DFT results

Crystal & Symmetry & Case & Method & Result \\
\hline
TiPt2Zn2 & C2/m & (001) surface, film thickness 4.4 Å & DFT (LDA) & work function Φ 4.44 eV \\
Pd4Au5 & - & (001) film, about 12 Å thick ({100} on the underlying cubic axes), with Cu for the outermost Au & DFT-PBEsol & work function Φ 5.00 eV \\
BaCu2Al & C2/m & - & DFT (r2SCAN) & cell volume per atom 22.9 Å^3/atom \\
KRuO3 & R-3m & iron on the ruthenium site (Fe_Ru), 1-in-8 replacement & hybrid DFT (HSE06) & DOS near EF (about ±0.4 eV) 0.070 states/eV per atom; spin polarisation near the Fermi level -70.91 %; total spin magnetic moment of the cell 2 μB; highest spin magnetic moment among all atomic sites 1.777 μB \\